Calculated properties

Task: estimate the r²SCAN+rVV10 result for amorphous antimony-selenium (35 at.% Sb and 65 at.% Se).
Answer: ion-clamped dielectric constant 9.89 and zero-frequency dielectric constant 23.0